compound  space group  system  theory  remark  result
diamond-cubic Ge  Fd-3m  interstitial Ga (Ga_{i}) diffusion, path: the lowest for long-range travel, charge +1  GGA-PBEsol  the same calculation in r2SCAN missed its lab check  pressure derivative of the migration barrier, dE_m/dP 4.8 Å3; biaxial strain sensitivity of the activation energy for migration, (001) plane, tension positive -23 meV/%; (∂Em/∂ε)_min over orientations, uniaxial stress along [110], tension positive -47 meV/%; maximum strain derivative of the migration barrier over orientations, uniaxial stress along [110] (tensile strain positive) 24 meV/%
cyclo[CH2CH2CH2CHCH] adsorbed on Si-terminated ZrSi2(021) (axes c < a < b)  -  -  rev-vdW-DF2  -  vibrational zero-point energy change accompanying adsorption 0.01 eV; net atoms-in-molecules (AIM) charge of the adsorbate -1.21 e; adsorbate-induced work function change, one adsorbate per 0.92 nm² -0.82 eV; wavenumber of the stiffest harmonic adsorbate mode 2995 cm-1
N-doped amorphous In-Zn-O (one N_O, In:Zn = 1:1)  -  charge +1, as N bonded to an O, with O bonded to In at 2.21 Å, In at 2.23 Å, and N bonded to In at 2.14 Å, In at 2.32 Å, In at 2.37 Å  r²SCAN  a learned potential made the glass  O-N bond length 1.494 Å; wavenumber of the highest harmonic normal mode of the defect in a frozen host 765 cm-1; atoms-in-molecules (AIM) charge on that oxygen atom -0.87 e; atoms-in-molecules (AIM) charge on that nitrogen atom -0.83 e
alpha-Ga2O3  R-3c  interstitial H  r²SCAN  -  net atomic charge of H from Bader analysis, defect charge state +1 0.60 e